## tetragonal Sr2Pd4CuGa3 (P-4m2)
r²SCAN results
colour CIELAB (L*): 82
colour CIELAB (a*): 1
colour CIELAB (b*): 9
colour CIELAB (C*): 9

## skutterudite Co2Ge3Te3
r²SCAN results
mean Bader charge (Co): -0.10 e
mean Bader charge (Ge): 0.28 e
mean Bader charge (Te): -0.22 e